{"formula": "orthorhombic WReS₄", "sg": "Pmmn", "case": "sheet, 2 layers thick", "xc": "vdW-DF3-opt2", "E_vac − E_F [eV]": 4.56}
{"formula": "tetragonal ordered CdS₀.₈Te₀.₂", "sg": "I4̄m2", "case": "(100)-oriented surface, 8.5 Å thin film", "xc": "HSE06", "average nearest-neighbour interatomic distance [Å]": 2.522, "geometric slab thickness excluding atomic radii [Å]": 7.633, "minimum atomic pair distance r_min [Å]": 2.477}
{"formula": "monoclinic ZnAu₂F₈", "sg": "P2₁/c", "case": "Ga atom occupying a Zn lattice site (Ga_Zn), 1 out of 4", "xc": "r2SCAN", "total spin magnetic moment of the cell [μ_B]": 0.999, "maximum local spin moment [μ_B]": 0.116}
{"formula": "monoclinic TaPtSe₃Te", "sg": "Cm", "case": "Nb atom occupying a Ta lattice site (Nb_Ta), x_Nb = 16.7%", "xc": "LDA", "density of electronic states g(E) within roughly 0.4 eV on either side of the Fermi level [states/eV per atom]": 0.486}
{"formula": "orthorhombic NiMoO₄", "sg": "Cmcm", "case": "(110)-oriented surface, 14.1 Å thin film", "xc": "r2SCAN", "surface formation energy [J m-2]": 2.27}
{"formula": "hexagonal IrNi₅", "sg": "P6̄2m", "case": "(101̄0)-oriented surface, 7.5 Å thin film", "xc": "HSE03", "density of electronic states g(E) within roughly 0.2 eV on either side of the Fermi level [states/eV per atom]": 0.320, "spin polarization ratio near the Fermi energy [%]": -35.75, "maximum local spin moment [μ_B]": 1.135}
{"formula": "cubic BaF₂", "sg": "Fm3̄m", "case": "(110)-oriented surface, 10.9 Å thin film", "xc": "r2SCAN", "valence band maximum below the vacuum level [eV]": 6.68}
{"formula": "monoclinic Ba₂BiTaO₆", "sg": "C2/m", "case": "Ni atom occupying a Bi lattice site (Ni_Bi), 1 out of 4", "xc": "PBEsol+DMFT", "largest persistent d-electron local moment in the paramagnet [μ_B]": 1.888, "max. instantaneous d moment [μ_B]": 1.918}
{"formula": "monoclinic Mg₂Au₃Ag₄", "sg": "C2/m", "case": "(100)-oriented surface, 8.7 Å thin film", "xc": "HLE17", "E_vac − E_F [eV]": 4.39}
{"formula": "PtAg₅", "case": "(10-10) film, thickness ≈ 13 Å, indexed as {11-20} in the underlying hexagonal cell, Hg substituted for the outermost Ag", "xc": "r2SCAN", "E_vac − E_F [eV]": 4.21}
{"formula": "orthorhombic AgCuNiSn", "sg": "Ama2", "xc": "HSE06", "remark": "doubtful: it includes the strain energy of another functional's geometry", "E_form [eV per atom]": -0.02}
{"formula": "tetragonal Pd₂Te", "sg": "I4/mmm", "case": "(001)-oriented surface, 4.1 Å thin film", "xc": "rev-vdW-DF2", "E_vac − E_F [eV]": 4.60}
{"formula": "hexagonal Li₂NbVSe₄", "sg": "P6̄m2", "xc": "SevenNet-0 (machine-learned potential)", "average volume per atom [A^3/atom]": 18.0}
{"formula": "orthorhombic Sc₃Te₄", "sg": "Cmmm", "case": "neutral Te-on-Sc antisite (Te_Sc) (site 2 of 2), 28-site supercell, μ_Sc at the Sc-rich limit", "xc": "PBEsol", "energy of formation [eV]": 5.63}
{"formula": "monoclinic Bi₅SbS₂Te₇", "sg": "Cm", "case": "sheet, 2 layers thick", "xc": "LDA", "calculated band gap E_g [eV]": 0.62}
{"formula": "Rb2Li2ZrTe4", "sg": "C2", "case": "neutral Li-on-Zr antisite, 36-atom cell", "xc": "vdW-DF-cx", "remark": "doubtful: the moment doesn't fit the electron count, so bands are partly filled on this k-mesh", "total spin magnetic moment of the cell [μ_B]": 0.750, "maximum local spin moment [μ_B]": 0.192}
{"formula": "orthorhombic Ag₃PTe₄", "sg": "Pmn2₁", "case": "Br atom occupying a Te lattice site (Br_Te) (site 3 of 3), x_Br = 12.5%", "xc": "HSE06", "remark": "doubtful", "calculated widest band gap in the vicinity of the Fermi level [eV]": 0.563}
{"formula": "triclinic InClBr₂", "sg": "P1", "case": "sheet, 2 layers thick", "xc": "r²SCAN+rVV10", "valence band maximum below the vacuum level [eV]": 7.71}
{"formula": "Ta5Mo3", "sg": "C2/m", "case": "(010) surface, 4.8 Å film", "xc": "r²SCAN+SOC", "calculated band gap E_g [eV]": 0.00}
{"formula": "hexagonal Ti₂ZnAl₃", "sg": "P6₃/mmc", "case": "(101̄0)-oriented surface, 4.4 Å thin film", "xc": "BEEF-vdW", "remark": "doubtful: it includes the strain energy of another functional's geometry", "surface formation energy [J m-2]": 1.70}
{"formula": "rhombohedral BaAu₃Si", "sg": "R3m", "case": "(112̄0)-oriented surface, 10.1 Å thin film", "xc": "HSE03", "calculated band gap E_g [eV]": 0.00}
{"formula": "In2GaAl3Sb6", "sg": "Pmm2", "case": "neutral Sb-on-Al antisite (site 1 of 2), 48-atom cell, from the pure elements", "xc": "MS1", "remark": "doubtful: it includes the strain energy of another functional's geometry", "energy of formation [eV]": 1.85}
{"formula": "orthorhombic CdZn₂Te₃", "sg": "C222₁", "case": "neutral Cd-on-Zn antisite (Cd_Zn) (site 1 of 2), 24 atoms/cell", "xc": "PBEsol", "calculated widest band gap in the vicinity of the Fermi level [eV]": 0.975, "calculated energy separation between the highest filled and lowest empty states [eV]": 0.975}
{"formula": "tetragonal Ti₃RuCu₂", "sg": "P4/mmm", "case": "neutral Ti-site vacancy (V_Ti) (next to 4 Cu and 4 Ru), 24 atoms/cell", "xc": "r²SCAN+D3(BJ)", "density of electronic states g(E) within roughly 0.4 eV on either side of the Fermi level [states/eV per atom]": 0.750, "spin polarization ratio near the Fermi energy [%]": 7.08, "maximum local spin moment [μ_B]": 1.031}